Sb2Te3 (antimony tritelluride), knocked-on antimony atom, tetradymite-type host, struck atom bonded to 6 Te, 140-atom supercell, 0 K, lattice from r2SCAN+rVV10, kick about 3° from [10-10], 42° from a neighbour bond, straight-line path 2.1 Å from the Te atom 2.4 Å ahead / r2SCAN molecular dynamics (remark: not checked against measurements; from the kinematics of one head-on collision with a free atom) / lowest Xe ion impact energy that can deliver the threshold recoil for any residual damage 9.53 eV / electron beam energy threshold for any lasting displacement damage 384 keV
SiO2 (silicon(IV) oxide), knocked-on silicon atom, α-quartz type, PKA coordinated by 4 O, 180-atom supercell, 0 K, recoil direction [-0.06 -0.94 1 0.29], 48° from the direction to a bonded neighbor, impact parameter 1.2 Å with the O atom 1.1 Å ahead / r2SCAN molecular dynamics (remark: this method missed its lab check in oxides; from the kinematics of one head-on collision with a free atom) / lowest Xe ion impact energy that can deliver the threshold recoil for any residual damage 58.9 eV / electron beam energy threshold for any lasting displacement damage 331 keV
Al2O3 (aluminium oxide), knocked-on aluminum atom, corundum phase, site bonded to 6 oxygen atoms, 190-atom box at 0 K, knock-on in the [0.22 -0.47 0.25 1] direction, 41° from head-on with a bonded neighbor, initial line of flight missing the aluminum atom 2.6 Å ahead by 0.7 Å / r2SCAN molecular dynamics (remark: this method missed its lab check in oxides; not every stronger kick left damage; from the kinematics of one head-on collision with a free atom) / lowest Xe ion impact energy that can deliver the threshold recoil for any residual damage 66.1 eV / electron beam energy threshold for any lasting displacement damage 344 keV
HfO2 (hafnium dioxide), knocked-on hafnium atom, monoclinic baddeleyite, a < b < c, β = 99°, bonded to 7 O, 192-atom supercell at 0 K, recoil along [-1 -0.09 0.02], 47° from pointing at a bonded neighbour, impact parameter 0.8 Å to the O atom 3.5 Å ahead / r2SCAN molecular dynamics (remark: this method missed its lab check in oxides; from the kinematics of one head-on collision with a free atom) / lowest Xe ion impact energy that can deliver the threshold recoil for any residual damage 50.3 eV / electron beam energy threshold for any lasting displacement damage 1570 keV
SiC (carborundum) [P63mc], knocked-on carbon atom, primary knock-on atom with 4 bonds to Si on one of the crystallographically distinct 4H sites, supercell of 192 atoms at 0 K, launched in the [-1 0.52 0.48 0.73] direction, 45° from head-on to a bonded atom, along a line missing the silicon atom 4.3 Å ahead by 0.9 Å / r2SCAN molecular dynamics (remark: not checked against measurements; from the kinematics of one head-on collision with a free atom) / lowest Xe ion impact energy that can deliver the threshold recoil for any residual damage 84.6 eV / electron beam energy threshold for any lasting displacement damage 127 keV
ordered In0.5Ga0.5As, knocked-on gallium atom, near-[001] kick (about 3° off) in CuAu-ordered zinc blende, 144-atom cell, T = 0 K, struck atom bonded to 4 As, 55° from the nearest bond, line passing 1.9 Å from the As atom 4.6 Å ahead / r2SCAN molecular dynamics (remark: not checked against measurements; from the kinematics of one head-on collision with a free atom) / lowest Xe ion impact energy that can deliver the threshold recoil for any residual damage 15.1 eV / electron beam energy threshold for any lasting displacement damage 329 keV